When a neutral Sc vacancy (7-fold site) in Sc2SiS [Cmcm] (32-atom cell, from the pure elements) is calculated with PET-MAD-S 1.6 (machine-learned potential), the defect formation energy is 2.9 eV. When Sn2Sc6S [P-3m1] is calculated with SOGGA, the volume is 21 Å³ per atom. We ran SOGGA on Sn2Si7C [R3m] and found that its density of states within about 0.2 eV of the Fermi level is 0.118 states/eV per atom. When the (100) surface of SrCuO2 [Cmcm] (8.9 Å film) is calculated with HSE06, the density of states within about 0.2 eV of the Fermi level is 0.216 states/eV per atom. When RhIrMg4Ge2 (11-20) [P-6m2] (4.3 Å thick) is calculated with r²SCAN, the mean distance to the nearest neighbour is 2.569 Å, the distance between the film's outermost nuclei is 2.497 Å and the shortest distance between two atoms is 2.338 Å. When Sc5CuSe5S3 [Cm] is calculated with PET-MAD-S 1.6 (machine-learned potential), the volume is 23 Å³ per atom. We ran HSE06 on a neutral Mo monovacancy (next to 8 Ge and 2 Si) in ordered MoSi0.5Ge1.5 [Cm] (36-atom simulation cell) and found that its density of states within about 0.4 eV of the Fermi level is 0.117 states/eV per atom. We ran HSE06 on the (110) surface of RhAuCuZn [F-43m] (6.4 Å film) (remark: doubtful) and found that its work function is 4.8 eV. We ran r²SCAN on a Co-for-Ru substitution in Cu2RuTa [I4/mmm] (1/9 substitution) and found that its density of states within about 0.4 eV of the Fermi level is 0.366 states/eV per atom. We ran r²SCAN+SOC on MoZr2Ge2 [P4/mbm] and found that its density of states within about 0.2 eV of the Fermi level is 0.300 states/eV per atom. When Cs16SeCl11Br4 [C2/m] is calculated with HSE06, the calculated widest gap near the Fermi level is 2.686 eV, the calculated gap between filled and empty levels is 1.642 eV and the largest spin moment on one atom is 0.875 μB. We ran PBEsol on MoNbO4 [I-4m2] (remark: without LO-TO splitting) and found that its top optical phonon is 590 cm⁻¹. We ran PBEsol on Fe4Mn3 [I4mm] (remark: doubtful) and found that its lowest optical phonon at the zone centre (negative if imaginary) is 101.8 cm⁻¹. When Au3CuIn2 [P4mm] is calculated with LDA, the density of states within about 0.4 eV of the Fermi level is 0.332 states/eV per atom. When an In-for-Zn substitution in defect chalcopyrite Ga2ZnSe4 (1/5 substitution) is calculated with r²SCAN, the lattice constant a is 5.650 Å, the lattice constant c is 10.93 Å, the mean distance from the doped site to its 4 nearest neighbours is 2.706 Å and the change in volume per atom is 2.973 %. We ran HISS on Mo2Sm2C3 [C2/m] and found that its density of states within about 0.2 eV of the Fermi level is 0.390 states/eV per atom, its spin polarisation near the Fermi level is 18.86 % and its largest spin moment on one atom is 5.003 μB. When Al5Ni (11-20) [P-3m1] (7.0 Å thick) is calculated with MEAM (force field), the surface energy is 1.1 J/m². When a Cl-for-S substitution (next to 1 Ag, 2 Y and 1 Zr) in ZrAgYS4 [Imma] (1/16 substitution) is calculated with AM05 (remark: doubtful: it includes the strain energy of another functional's geometry), the substitution energy is -0.6 eV. We ran HSE06 on HfSn3O8 [P2] and found that its calculated widest gap near the Fermi level is 4.164 eV and its calculated gap between filled and empty levels is 4.164 eV. We ran optB88-vdW on Cu5Ru (100) [C2/m] (15.4 Å thick) and found that its work function is 5.0 eV. When an Ag-for-Co substitution in CoTiSi [P-62m] (1/9 substitution) is calculated with PBEsol, the substitution energy is 1.7 eV. We ran r²SCAN on a neutral Cd monovacancy in ordered Mg0.5Cd0.5S0.75Se0.25 [Cmmm] (32-atom simulation cell) and found that its mean outward shift of the defect site's first shell of neighbours is 0.063 Å and its largest shift of a host atom is 0.116 Å. We ran r²SCAN on Mg4Te3SO16 [P-43m] and found that its calculated band gap is 3.6 eV. When a neutral Ti monovacancy (site 1 of 3) in AlTaTi6C4 [P-6m2] (48-atom host supercell, chemical potentials taken from the elemental phases) is calculated with r²SCAN, the defect formation energy is 5.9 eV. When Cl substituting for Br (next to 1 Mn) in Rb2MnBr4 [I4/mmm] (1 in 16) is calculated with LDA+U, the net spin moment of the cell is 0.000 μB and the largest spin moment on one atom is 4.536 μB. We ran r²SCAN+D3(BJ)-ATM+SOC on Ga2Rh4Mg5 (001) [P-1] (14.9 Å thick) and found that its work function is 4.4 eV. We ran vdW-DF2 on the (11-20) surface of NiNbP2 [P63/mmc] (8.4 Å film) and found that its work function is 4.8 eV. We ran PBEsol on SrSbAsO6 [P312] and found that its energy of formation is -1.9 eV per atom. We ran HSE06 on a (10-10) film of Pd2AuCuSn4 (about 11 Å thick, with Pb for the outermost Sn) and found that its work function is 3.9 eV. We ran LAK on Sc2HfLa6 [Immm] (remark: doubtful: it includes the strain energy of another functional's geometry) and found that its energy of mixing from La2Sc and La2Hf in the Immm structure is -0.224 meV/atom. When ordered Cs0.25K0.25Rb0.5CaAs [I4mm] is calculated with PBEsol, the mean electronic relative permittivity is 6.080, the onset of strong absorption (10 per μm) is 2.148 eV, the reflectance at 589 nm is 30.57 %, the refractive index at 589 nm is 3.415, the extinction coefficient at 589 nm is 0.425 and the refractive index at 193 nm is 1.121. We ran AM05 on Ga2SbS4 (100) [I4/m] (10.8 Å thick) and found that its work function is 5.4 eV.